Computed values

With HSE, we obtain for tetragonal La<sub>2</sub>NiPt<sub>3</sub>P<sub>4</sub> (P-4m2) a computed band gap with spin-orbit coupling of 0.00 eV.

Calculations on Pd7AgSb2 (I4/mmm) with r²SCAN yield a computed band gap with spin-orbit coupling of 0.00 eV.

Calculations on La2RhSn8 (P4/mmm) with r²SCAN yield a computed band gap with spin-orbit coupling of 0.00 eV.

With HSE, we obtain for orthorhombic BiIn<sub>2</sub>Se<sub>4</sub> (Imma) a computed band gap with spin-orbit coupling of 0.00 eV.

With r²SCAN, we obtain for orthorhombic RhPd<sub>5</sub>Sn<sub>2</sub> (Pbam) a computed band gap with spin-orbit coupling of 0.00 eV.

With HSE, we obtain for ordered scheelite-type bismuth iron molybdate a computed band gap with spin-orbit coupling of 3.43 eV.

Calculations on NiPt5Zn6 (P2/m) with r²SCAN yield a computed band gap with spin-orbit coupling of 0.00 eV.

With HSE, we obtain for orthorhombic BaZnSb<sub>2</sub> (Pnma) a computed band gap with spin-orbit coupling of 0.00 eV.

With r²SCAN, we obtain for orthorhombic ErNiSn (Pnma) (remark: 4f levels left out) a computed band gap with spin-orbit coupling of 0.00 eV.

Calculations on tetragonal RhPt<sub>2</sub> (I4/mmm) with r²SCAN yield a computed band gap with spin-orbit coupling of 0.00 eV.

With r²SCAN, we obtain for orthorhombic Au<sub>2</sub>BiP<sub>2</sub> (Cmcm) a computed band gap with spin-orbit coupling of 0.00 eV.

With r²SCAN, we obtain for Ti2NiPtCu2Al2 (P-4m2) a computed band gap with spin-orbit coupling of 0.00 eV.